First-principles data

formula; system; method; remark; result
amorphous InGaZnO_x (In/Ga/Zn molar ratio 3/2/1); "In atom (neighbours O at 2.14, 2.15, 2.16, 2.20, 2.45 and 2.51 Å; nearest metal In at 3.17 Å; 2.19 Å from the defect) at an O vacancy (charge +2; the missing O was bonded to 2 In, 1 Ga and 1 Zn; nearest metals Ga at 2.0 Å, In at 2.1 Å, Zn at 2.2 Å, In at 2.2 Å and In at 3.4 Å)"; HSE06 on r²SCAN geometries; "such values missed their lab check, which had only other elements; a learned potential made the glass"; "quadrupole coupling constant C_Q of ¹¹⁵In -193 MHz; η (EFG) 0.86"
a-InGaO (In:Ga = 3:1); In atom (bonded to 5 O at 2.10 to 2.19 Å), quenched, defect-free, sample ID 6; r2SCAN; "such values missed their lab check, which had only other elements; a learned potential made the glass"; "quadrupole coupling constant C_Q of ¹¹⁵In 272 MHz; η (EFG) 0.31"
a-InZnO (In:Zn = 2:1); "In atom (bonded to 5 O; 3.26 Å from the defect) at an O vacancy (charge +2; the missing O was bonded to 1 In and 3 Zn; nearest metals Zn at 1.8 Å, Zn at 2.0 Å, In at 2.7 Å, Zn at 2.7 Å and In at 3.3 Å)"; LAK on r²SCAN geometries; "such values missed their lab check, which had only other elements; a learned potential made the glass"; quadrupole coupling constant C_Q of ¹¹⁵In 258 MHz
amorphous In-Ga oxide (In:Ga = 2:1); "In atom (bonded to 6 O; 2.40 Å from the defect) at interstitial H (charge +1; as a hydroxyl; nearest metals In at 2.4 Å, In at 2.4 Å, In at 2.7 Å, Ga at 2.7 Å and Ga at 2.9 Å)"; HSE06 on r²SCAN geometries; "such values missed their lab check, which had only other elements; a learned potential made the glass"; quadrupole coupling constant C_Q of ¹¹⁵In 215 MHz
a-InGaO (In:Ga = 1:1); "In atom (bonded to 5 O; 2.54 Å from the defect) at interstitial H (charge -1; as a hydroxyl; nearest metals Ga at 2.3 Å, Ga at 2.5 Å, In at 2.5 Å, In at 3.2 Å and In at 3.2 Å)"; LAK on r²SCAN geometries; "such values missed their lab check, which had only other elements; a learned potential made the glass; metals trap two of the electrons, and in HSE06 such forms are almost never as stable as charge +1; includes a lasting rearrangement of the glass"; quadrupole coupling constant C_Q of ¹¹⁵In 220 MHz
amorphous In2O3; In atom (bonded to 6 O at 2.12 to 2.26 Å), defect-free, quenched sample 5; HSE06 on r²SCAN geometries; "such values missed their lab check, which had only other elements; a learned potential made the glass"; quadrupole coupling constant C_Q of ¹¹⁵In 205 MHz
a-InGaZnO₄ cooled at a rate of 3 × 10¹² K/s; In atom (bonded to 5 O at 2.10 to 2.25 Å), quenched, defect-free, sample ID 6; HSE06 on r²SCAN geometries; "such values missed their lab check, which had only other elements; a learned potential made the glass"; quadrupole coupling constant C_Q of ¹¹⁵In -243 MHz
a-InZnO (In:Zn = 5:1); "In atom (bonded to 5 O; 3.04 Å from the defect) at interstitial H (charge +1; as a hydroxyl; nearest metals In at 2.6 Å, In at 2.7 Å, In at 2.8 Å, In at 2.9 Å and In at 3.0 Å)"; r2SCAN; "such values missed their lab check, which had only other elements; a learned potential made the glass"; "quadrupole coupling constant C_Q of ¹¹⁵In 170 MHz; η (EFG) 0.32"
amorphous InGaZnO_x (In/Ga/Zn molar ratio 5/1/6); "In atom (neighbours O at 2.10, 2.17, 2.17 and 2.39 Å; H at 1.79 Å; nearest metal Zn at 3.02 Å; 1.79 Å from the defect) at an O vacancy with one H 2.7 Å away (charge -1; as H on metal; the missing O was bonded to 2 In and 2 Zn; the metals nearest to the vacant site are In at 1.7 Å, Zn at 1.9 Å, In at 2.0 Å, Zn at 2.7 Å and Ga at 3.6 Å)"; r2SCAN; "such values missed their lab check, which had only other elements; a learned potential made the glass; it may ionize in a larger cell; metals trap two of the electrons, and in HSE06 such forms are almost never as stable as charge +1"; "quadrupole coupling constant C_Q of ¹¹⁵In -332 MHz; η (EFG) 0.16"
amorphous InGaZnO_x (In/Ga/Zn molar ratio 1/2/1); In atom (bonded to 6 O at 2.11 to 2.38 Å) (the higher in coupling of 2 such), quenched, defect-free, sample ID 7; r2SCAN; "such values missed their lab check, which had only other elements; a learned potential made the glass; the sign means little, as η is near 1"; "quadrupole coupling constant C_Q of ¹¹⁵In 171 MHz; η (EFG) 0.90"
amorphous In-Zn oxide (In:Zn = 1:1); "In atom (bonded to 5 O; 3.36 Å from the defect) at an O vacancy holding one H (charge -1; as H on metal; the missing O was bonded to 1 In and 2 Zn; nearest metals Zn at 1.8 Å, In at 2.4 Å, Zn at 2.4 Å, In at 3.4 Å and Zn at 3.7 Å)"; HSE06 on r²SCAN geometries; "such values missed their lab check, which had only other elements; a learned potential made the glass; it may ionize in a larger cell; metals trap two of the electrons, and in HSE06 such forms are almost never as stable as charge +1"; quadrupole coupling constant C_Q of ¹¹⁵In 121 MHz
a-InGaO (In:Ga = 1:2); In atom (bonded to 6 O at 2.09 to 2.30 Å), quenched, defect-free, sample ID 6; HSE06 on r²SCAN geometries; "such values missed their lab check, which had only other elements; a learned potential made the glass"; quadrupole coupling constant C_Q of ¹¹⁵In 112 MHz
a-InZnO (In:Zn = 1:2); "In atom (bonded to 6 O; 3.30 Å from the defect) at interstitial H (charge -1; as H on metal; nearest metals Zn at 1.6 Å, Zn at 1.7 Å, Zn at 3.2 Å, Zn at 3.2 Å and Zn at 3.2 Å)"; r2SCAN; "such values missed their lab check, which had only other elements; a learned potential made the glass; usually not the lowest form at this charge"; "quadrupole coupling constant C_Q of ¹¹⁵In 124 MHz; η (EFG) 0.40"
amorphous InGaZnO_x (In/Ga/Zn molar ratio 10/1/1); "In atom (bonded to 6 O; 3.64 Å from the defect) at interstitial H (charge +1; as a hydroxyl; nearest metals Ga at 2.4 Å, In at 2.6 Å, In at 2.8 Å, In at 2.9 Å and Zn at 3.2 Å)"; r2SCAN; "such values missed their lab check, which had only other elements; a learned potential made the glass; includes a lasting rearrangement of the glass"; "quadrupole coupling constant C_Q of ¹¹⁵In -133 MHz; η (EFG) 0.47"
amorphous InGaZnO_x (In/Ga/Zn molar ratio 3/1/1); "In atom (with a share of the trapped electrons; neighbours O at 2.12, 2.17 and 2.33 Å; nearest metal Zn at 2.62 Å; 2.9 Å from the defect) at interstitial H (charge -1; as a hydroxyl; nearest metals Zn at 2.5 Å, Ga at 2.7 Å, In at 2.7 Å, Zn at 2.7 Å and In at 2.9 Å)"; HSE06 on r²SCAN geometries; "such values missed their lab check, which had only other elements; a learned potential made the glass; it may ionize in a larger cell; metals trap two of the electrons, and in HSE06 such forms are almost never as stable as charge +1"; "quadrupole coupling constant C_Q of ¹¹⁵In -344 MHz; η (EFG) 0.56"
amorphous InGaZnO_x (In/Ga/Zn molar ratio 2/3/1); "In atom (with a share of the trapped electrons; neighbours O at 2.07, 2.12 and 2.17 Å; nearest metal In at 2.77 Å; 1.47 Å from the defect) at an O vacancy with one H 2.6 Å away (charge -1; as H on metal; the missing O was bonded to 3 In; the metals nearest to the vacant site are In at 1.5 Å, In at 2.0 Å, In at 2.3 Å, Ga at 3.1 Å and Zn at 3.2 Å)"; LAK on r²SCAN geometries; "such values missed their lab check, which had only other elements; a learned potential made the glass; metals trap two of the electrons, and in HSE06 such forms are almost never as stable as charge +1"; "quadrupole coupling constant C_Q of ¹¹⁵In -231 MHz; η (EFG) 0.28"